DFT results

fluorinated α-Al₂O₃(0001), θ(F) = 15.3 nm⁻², ligand transfer F* + AlCl(CH3)2 → Cl* + AlF(CH3)2, which hands Cl to a top Al atom (originally bonded to 3 O and 3 F; already with 2 Cl in place of as many F), surface area of 1.37 nm² per cell / r²SCAN+rVV10 (remark: a surface atom is also pulled from its site; the product has a lower form) / bond distance of the new Cl–Al bond in the final state: 2.08 Å